Computed values

## Hf2Rh in Fd-3m, r2SCAN structure
HSE06 + Boltzmann transport with a constant relaxation time results
remark: the same calculation in r2SCAN missed its lab check on Hall coefficients for a constant mean free path; the mean Hall coefficient's sign depends on the scattering that is assumed; may not be converged
ordinary Hall effect (OHE) coefficient at 295 K (weak field, negative for electrons): 1.07 ×10⁻¹⁰ m³/C

## D022 NbPd3 in I4/mmm, r2SCAN structure
r²SCAN + Boltzmann transport with a constant mean free path results
remark: this method missed its lab check; the bands' parts of the mean Hall coefficient nearly cancel, so unequal scattering could change even its sign
ordinary R_H (B ∥ a, B → 0, 295 K): 0.579 ×10⁻¹⁰ m³/C
ordinary part of the weak-field Hall coefficient at 295 K for H//c (R_H < 0 if electron-like): 0.030 ×10⁻¹⁰ m³/C
ordinary ⟨R_H⟩ (295 K, B → 0, orientation average): 0.396 ×10⁻¹⁰ m³/C